Calculated properties

crystal & space group & case & measured & method & formation energy [eV/atom] \\
\hline
LiAgBi & P$\bar{6}$m2 & - & - & GGA-PBEsol & -0.18 \\
TiSb2O6 & R3 & - & - & r2SCAN+rVV10 & -2.03 \\
MoZn$_{7}$ & Fm$\bar{3}$m & - & - & GGA-PBEsol & -0.01 \\
La$_{2}$Ga$_{2}$Te & P6$_{3}$/mmc & - & - & r2SCAN+rVV10 & -1.26 \\
SrCuSi & P6$_{3}$/mmc & - & - & GGA-PBE & -0.35 \\
NaLi2AsS4 & Pna21 & - & - & r²SCAN & -0.93 \\
Sr$_{3}$Ag$_{2}$ & R$\bar{3}$ & - & - & r2SCAN+rVV10 & -0.21 \\
In$_{4}$Ga$_{3}$Se$_{3}$ & P$\bar{3}$ & no spin & - & r2SCAN+rVV10 & -0.37 \\
Sr$_{2}$CuInO$_{3}$S & P4/nmm & - & - & r²SCAN & -2.05 \\
ilmenite-type LiNbO$_{3}$ & - & - & LiNbO3 (hexagonal, R3c): formation enthalpy -1365.2 kJ/mol (298 K) & GGA-PBEsol & -2.60 \\
N$_{3}$Br & Pm & - & - & r²SCAN & 0.85 \\
CsBiSb & C2/m & - & - & r2SCAN+rVV10 & -0.38 \\
P3-NaCoO$_{2}$ & - & - & - & r2SCAN+U & -1.50 \\
Ti3Ru2CuSb3 & Imm2 & - & - & r²SCAN & -0.57 \\
LiCuCN$_{2}$ & Cmme & - & - & r²SCAN & -0.25 \\
SnSe & Pnma & - & formation enthalpy -21.7 kcal/mol (298 K, hot-zone calorimetry) & HSE06+D3 & -0.51 \\
Cs3ScGe3Cl12 & R3m & - & - & r2SCAN+rVV10 & -1.76 \\
α-GaGeTe & - & - & - & r2SCAN+rVV10 & -0.28 \\
Na6HSe2Cl & Fm-3m & - & - & r2SCAN+rVV10 & -1.10 \\
Ho$_{2}$Cu$_{2}$GaSi & P3m1 & - & - & r²SCAN & -0.64 \\
TiReTc & Cmcm & - & - & GGA-PBEsol & -0.37 \\
KN$_{3}$ & C2/m & - & KN3 (I4/mcm): formation enthalpy -0.33 kcal/mol, or -0.00358 eV/atom & r²SCAN & -0.17 \\
Ca$_{3}$SnGe$_{2}$Te$_{6}$ & Pm & - & - & r2SCAN+rVV10 & -1.00 \\
Ca$_{2}$MgP$_{2}$ & Cmc2$_{1}$ & - & - & r2SCAN+rVV10 & -1.25 \\